Computed values

(101) surface of α-cristobalite SiO2 with 4.9 Q³ silanols/nm², band of the skeletal bend at CH bonded to two C and Ru (mixed with the bend of CH bonded to two C and Ru; skeletal bend at Ru bonded to five C and two O; the higher in wavenumber of 2 such; one mode per cell) at the reacting site before the step O-Ru(C5H5)* + H2O → O-Ru(OH)* + CpH (earlier: RuCp2 binds at O-H and loses Cp as CpH), 1.6 nm² cell
functional: r2SCAN+rVV10
remark: not checked against measurements
surface-normal component of the infrared intensity per cell: 2.0 km/mol